near-interface V_Si in the Si(001)/SiO2 system, interface model 3, 3.4 angstroms inside the silicon from interface 1
functional: r²SCAN
remark: one site in one model; shallow levels aren't counted; a nearby site is lower; a lower state of another sort isn't counted; includes a wider rearrangement of the stack
stable charge with the Fermi level at the VBM of Si: 0.00 e
stable charge with the Fermi level at the CBM of Si: -1 e